Computed values

| Crystal | System | Method | Remark | Thermodynamic transition level ε(+1/0) relative to the valence band maximum of amorphous Y$_2$O$_3$ [eV] | Thermodynamic transition level ε(0/-1) relative to the valence band maximum of amorphous Y$_2$O$_3$ [eV] |
|---|---|---|---|---|---|
| interstitial H near the interface of amorphous Y2O3 on amorphous SiO2 | 3.7 Å into the amorphous Y2O3 from interface 1, bonded to 1 O at charge +1, bonded to 3 Y at charge -1 | HISS | one site in one model; a metastable level in HSE06; includes a wider rearrangement of the stack; the H stays a proton, with its electrons on the stack's own atoms; its depth differs with its charge; the same calculation in HSE06 missed its lab check | 5.01 | 2.02 |